Computed values

PBEsol ΔSCF on r²SCAN+rVV10 geometries run on hydroxylated m-HfO2(-111) with 2.3 terminal OH, 2.3 bridging OH and 2.3 H2O per nm², C atom (in C4H10AlO; bonded to 3 H and C; one of 2 alike) of the adsorbed product of the step O-H* + AlMe2(OiPr) → O-AlMe(OiPr)* + CH4, coverage 0.76 per nm² (remark: not checked against measurements; the product may have lower forms) finished: C 1s BE shift from gas-phase Al(CH3)2(OiPr) (reference atom: C bonded to 3 H and C) = -0.70 eV
r²SCAN ΔSCF on r²SCAN+rVV10 geometries run on Ru(0001) surface with a monolayer of hydrogen adsorbed at fcc hollow sites, C atom (in a molecule with no bond to the surface; bonded to 3 H and C; one of 3 alike) of intact adsorbed GaEt3, coverage 0.99 per nm² (remark: not checked against measurements) finished: C 1s core-level shift vs. C bonded to 3 H and C in gaseous TEGa (adsorbate-free surface work function added) = -1.44 eV, initial-state part of the C 1s shift (relative to C bonded to 3 H and C in gaseous GaEt3, after adding the adsorbate-free surface's work function) = 0.08 eV, final-state (screening) part of the C 1s shift (relative to C bonded to 3 H and C in gaseous GaEt3, after adding the adsorbate-free surface's work function) = -1.52 eV
PBEsol ΔSCF on r²SCAN+rVV10 geometries run on bare Mo(110), C atom (in C6H18N3Ti; bonded to 3 H and N; C-N 1.46 Å; one of 5 alike) of the adsorbed product of the step Ti(NMe2)4 → Ti(NMe2)3* + NMe2*, coverage 0.89 per nm² (remark: not checked against measurements; the product may have lower forms) finished: core-level C 1s binding-energy shift (relative to C bonded to 3 H and N in gaseous Ti(NMe2)4, a mean over 8 such atoms, after adding the adsorbate-free surface's work function) = -0.51 eV
r²SCAN ΔSCF on r²SCAN+rVV10 geometries run on bare β-Si3N4(10-10), C atom (bonded to 3 H and N; one of 2 alike) of intact adsorbed HNMe2, coverage 0.76 per nm² (remark: not checked against measurements; a bond of the surface opens) finished: C 1s binding energy shift with respect to C bonded to 3 H and N in gas-phase dimethylamine = 1.35 eV, initial-state part of the C 1s shift (relative to C bonded to 3 H and N in gaseous HNMe2) = 2.55 eV, final-state (screening) part of the C 1s shift (relative to C bonded to 3 H and N in gaseous HNMe2) = -1.20 eV
PBEsol ΔSCF on r²SCAN+rVV10 geometries run on bare cubic TaN(100), distorted, C atom (bonded to F and 2 C) of intact adsorbed hexafluorobutadiene, coverage 0.65 per nm² (remark: not checked against measurements; the thin slab distorts; the surface is metastable, as it has a lower form; the slab is probably too thin, so it may be 0.4 eV off; at best metastable, as a reacted form is lower) finished: core-level C 1s binding-energy shift (relative to C bonded to 2 C and F in gaseous C4F6, after adding the adsorbate-free surface's work function) = -3.74 eV
r²SCAN ΔSCF on r²SCAN+rVV10 geometries run on silanol-terminated SiO2 (α-cristobalite, (101) face) with 4.9 single ≡Si–OH sites per nm², C atom (in C4H12N2Si; bonded to 3 H and N; one of 3 alike) of the adsorbed product of the step O-SiH(NMe2)2* + H → O-SiH(NMe2)(NMeCH2)* + H2 (earlier: SiH(NMe2)3 binds at O-H and loses NMe2 as HNMe2), coverage 0.61 per nm² (remark: not checked against measurements; the product may have lower forms) finished: EB(C 1s) − EB(C 1s, C bonded to 3 H and N in gas-phase SiH(NMe2)3) = 0.11 eV
PBEsol ΔSCF on r²SCAN+rVV10 geometries run on bare Co(0001), C atom (bonded to H and 2 C, and to 2 Co of the surface) of intact adsorbed CoCp2, coverage 1.19 per nm² (remark: not checked against measurements; partly dissociated, with a bond stretched by over 18%; at best metastable, as a reacted form is lower) finished: EB(C 1s) + Φ(adsorbate-free surface) − EB(C 1s of C bonded to 4 H in gas-phase CH4) = -1.10 eV
RPBE ΔSCF on r²SCAN+rVV10 geometries run on Ir(111), with a quarter layer of O in fcc hollows (2×2), C atom (in C4H12N2Si; bonded to 3 H and N; one of 4 alike) of reacted SiH2(NMe2)2 (split into C4H12N2Si (on Ir and O), H (on O) and H (on Ir)), coverage 0.98 per nm² (remark: not checked against measurements; other products may be lower; the hole is probably overscreened in this small cell) finished: core-level C 1s binding-energy shift (relative to C bonded to 3 H and N in gaseous SiH2(NMe2)2, after adding the adsorbate-free surface's work function) = 0.23 eV
r²SCAN ΔSCF on r²SCAN+rVV10 geometries run on uncovered (111) face of copper, C atom (bonded to O and Co) of intact adsorbed Co(CO)3(NO), coverage 1.14 per nm² (remark: not checked against measurements) finished: C 1s BE shift (adsorbate-free surface WF added, ref. C bound to O and Co in Co(CO)3(NO) gas) = -2.71 eV, initial-state part of the C 1s shift (relative to C bonded to O and Co in gaseous Co(CO)3(NO), after adding the adsorbate-free surface's work function) = -0.12 eV, final-state (screening) part of the C 1s shift (relative to C bonded to O and Co in gaseous Co(CO)3(NO), after adding the adsorbate-free surface's work function) = -2.59 eV
HSE06 ΔSCF on r²SCAN+rVV10 geometries run on amorphous Al2O3 with 7.2 OH groups/nm², C atom (in a molecule with no bond to the surface; bonded to 3 H and Si; one of 3 alike) of intact adsorbed SiMe3(NEt2), coverage 0.90 per nm² (remark: not checked against measurements; one small patch, and a learned potential made the glass; the surface is metastable, as it has a lower form) finished: core-level C 1s binding-energy shift (relative to C bonded to 3 H and Si in gaseous SiMe3(NEt2)) = -0.34 eV
r²SCAN ΔSCF on r²SCAN+rVV10 geometries run on clean Cu2O(111) surface, C atom (in C4H10Ga; bonded to 2 H, C and Ga; one of 2 alike) of reacted GaEt3 (split into C4H10Ga (on O) and C2H5CuO (with CuO from the slab, with no bond to the surface)), coverage 0.81 per nm² (remark: not checked against measurements; another termination may be more stable; the surface is metastable, as it has a lower form; includes a rearrangement of the slab; other products may be lower) finished: C 1s XPS binding-energy shift relative to C bonded to 2 H, C and Ga in gas-phase TEG = -0.67 eV, initial-state component of the C 1s BE shift referenced to C with 2 H, C and Ga neighbors in gaseous Ga(C2H5)3 = 0.75 eV, final-state (screening) part of the C 1s shift (relative to C bonded to 2 H, C and Ga in gaseous GaEt3) = -1.42 eV
r²SCAN ΔSCF on r²SCAN+rVV10 geometries run on Si0.5Ge0.5(100)-(2×1), with one Cl on each dimer atom, C atom (bonded to H and 2 C; one of 5 alike) of intact adsorbed aniline, coverage 0.82 per nm² (remark: not checked against measurements; one random arrangement of the alloy) finished: C 1s binding energy shift referenced to the C bonded to H and 2 C in gas-phase C6H5NH2, average of 5 such atoms = 0.41 eV, initial-state part of the C 1s shift (relative to C bonded to H and 2 C in gaseous aniline, a mean over 5 such atoms) = 1.62 eV, final-state (screening) part of the C 1s shift (relative to C bonded to H and 2 C in gaseous aniline, a mean over 5 such atoms) = -1.21 eV
r²SCAN ΔSCF on r²SCAN+rVV10 geometries run on uncovered (110) face of tungsten, C atom (bonded to 3 H and C; one of 3 alike) of intact adsorbed GaEt3, coverage 0.88 per nm² (remark: not checked against measurements; at best metastable, as a reacted form is lower) finished: C 1s core-level shift vs. C bonded to 3 H and C in gaseous TEGa (adsorbate-free surface work function added) = -0.88 eV, initial-state part of the C 1s shift (relative to C bonded to 3 H and C in gaseous GaEt3, after adding the adsorbate-free surface's work function) = 1.27 eV, final-state (screening) part of the C 1s shift (relative to C bonded to 3 H and C in gaseous GaEt3, after adding the adsorbate-free surface's work function) = -2.15 eV
PBEsol ΔSCF on r²SCAN+rVV10 geometries run on hydroxylated bixbyite In2O3(111), with 3.4 bridging OH per nm², C atom (in CH4InO; bonded to 3 H and In) of the adsorbed product of the step O-InMe2* + H2O → O-InMe(OH)* + CH4 (earlier: InMe3 binds at O-H and loses Me as CH4), coverage 0.56 per nm² (remark: not checked against measurements; the product may have lower forms) finished: C 1s XPS chemical shift vs. gas-phase In(CH3)3 (C bonded to 3 H and In) = -0.66 eV
HSE06 ΔSCF on r²SCAN+rVV10 geometries run on clean AlN(10-10) surface, C atom (in C2H6N; bonded to 3 H and N; C-N 1.45 Å) of reacted HfCp(NMe2)3 (split into C9H17HfN2 (on Al and N) and C2H6N (on Al)), coverage 0.59 per nm² (remark: not checked against measurements; other products may be lower) finished: binding-energy shift of the C 1s photoelectron line from that of C with 3 H and one N as bonded neighbours in the gaseous HfCp(NMe2)3 precursor = -0.84 eV
HSE06 ΔSCF on r²SCAN+rVV10 geometries run on bare monoclinic ZrO2(-111), C atom (bonded to 3 H and O) of intact adsorbed SiMe3(OMe), coverage 0.75 per nm² (remark: not checked against measurements; at best metastable, as a reacted form is lower) finished: shift of the C 1s binding energy relative to C bonded to 3 H and O in gaseous SiMe3(OMe) = -0.19 eV
r²SCAN ΔSCF on r²SCAN+rVV10 geometries run on bare CoSi2(111), ending in a Si-Co-Si trilayer, C atom (bonded to 3 H and N; one of 6 alike) of intact adsorbed SiH(NMe2)3, coverage 0.91 per nm² (remark: not checked against measurements; at best metastable, as a reacted form is lower; the hole is probably overscreened in this small cell) finished: C 1s CLS (ref.: C bonded to 3 H and N in SiH(NMe2)3 gas, WF of adsorbate-free surface added) = 0.27 eV
r²SCAN ΔSCF on r²SCAN+rVV10 geometries run on clean MgO(100) surface, C atom (bonded to 3 H and N; one of 4 alike) of intact adsorbed SiMe2(NMe2)2, coverage 0.71 per nm² (remark: not checked against measurements) finished: C 1s XPS chemical shift vs. C bonded to 3 H and one N in gas-phase BDMADMS = -0.36 eV, ΔBE_initial(C 1s) vs. C bonded to 3 H and N in SiMe2(NMe2)2(g) = 0.69 eV, core-hole screening component of the C 1s XPS chemical shift (relative to C with 3 H and one N as bonded neighbors in SiMe2(NMe2)2 vapor) = -1.05 eV
PBEsol ΔSCF on r²SCAN+rVV10 geometries run on clean InP(110) surface, C atom (bonded to 3 H and C; one of 2 alike) of intact adsorbed acetylacetone (enol), coverage 0.68 per nm² (remark: not checked against measurements) finished: C 1s chemical shift relative to C bonded to 3 H and C in gas-phase Hacac, mean of 2 such atoms = -0.68 eV
r²SCAN ΔSCF on r²SCAN+rVV10 geometries run on Ge(100)-(2×1), with one H on each dimer atom, C atom (in C9H24HfN3; bonded to 3 H and N; one of 3 alike) of the adsorbed product of the step Ge-H* + Hf(NEtMe)4 → Ge-Hf(NEtMe)3* + HNEtMe, coverage 0.78 per nm² (remark: not checked against measurements; the product may have lower forms) finished: core-level C 1s binding-energy shift relative to C bonded to 3 H and N in gaseous Hf(NEtMe)4, a mean over 4 such atoms = -0.63 eV, initial-state part of the C 1s shift relative to C bonded to 3 H and N in gaseous Hf(NEtMe)4, a mean over 4 such atoms = 0.99 eV, ΔEFS(C 1s) vs. ⟨C(3 H, N)⟩ over 4 atoms in Hf(NEtMe)4(g) = -1.62 eV
PBEsol ΔSCF on r²SCAN+rVV10 geometries run on clean amorphous InGaZnO4, C atom (in C5HF6O2; bonded to 3 F and C; one of 2 alike) of reacted hexafluoroacetylacetone (enol) (split into C5HF6O2 (on In and Zn) and H (on O)), coverage 0.86 per nm² (remark: not checked against measurements; one small patch, and a learned potential made the glass; other products may be lower; less sure, as electrons probably drifted into a level that the hole pulls down) finished: C 1s core-level shift relative to C bonded to 3 F and C in gas-phase Hhfac, averaged over 2 such atoms = -0.92 eV
PBEsol ΔSCF on HSE06 geometries run on SiO2 on the {0001} faces of 4H-SiC, C atom (bonded to 3 Si at 1.85 to 1.86 Å and 1 Sb at 2.16 Å; bonded to the added Sb; 1.4 Å into the 4H-SiC from the interface at the Si face (0001) of 4H-SiC) at a Si dangling bond (backed by three C) with Sb in place of the Si (charge 0; 0.3 Å into the 4H-SiC from the interface at the Si face (0001) of 4H-SiC) in a stack (remark: atoms' shifts narrowly missed their lab check; one small model of the interface) finished: C 1s BE shift (reference: mean peak position inside defect-free 4H-SiC) = -0.16 eV, C 1s core-level shift in the initial-state approximation, relative to the average for atoms inside the 4H-SiC in the absence of the defect = -0.12 eV, core-hole relaxation contribution to the C 1s chemical shift vs. the defect-free 4H-SiC interior average = -0.04 eV
r²SCAN ΔSCF on r²SCAN+rVV10 geometries run on TiN(111), with a full layer of O in the places of the next N, and H on one O in three, C atom (in a molecule with no bond to the surface; bonded to 3 H and O) of intact adsorbed MeOH, coverage 1.08 per nm² (remark: not checked against measurements; an idealized termination; the hole is probably overscreened in this small cell; a charge-transfer final state, so the main line may lie higher) finished: core-level C 1s binding-energy shift (relative to C bonded to 3 H and O in gaseous MeOH, after adding the adsorbate-free surface's work function) = -1.52 eV, final-state (screening) part of the C 1s shift (relative to C bonded to 3 H and O in gaseous MeOH, after adding the adsorbate-free surface's work function) = -1.46 eV
HSE06 ΔSCF on r²SCAN geometries run on beta-gallium oxide, pair made of carbon incorporated on the oxygen sublattice and tin incorporated on the gallium sublattice, charge -1, on the O site with 4 Ga at 1.87 to 2.07 Å and the Ga site with 6 O at 1.94 to 2.07 Å, atom: C with 3 Ga at 1.88 to 1.97 Å and 1 Sn at 2.06 Å, part of the defect (remark: such values missed their lab check) finished: C 1s core-level binding energy shift relative to interstitial C in charge state +4 = -11.72 eV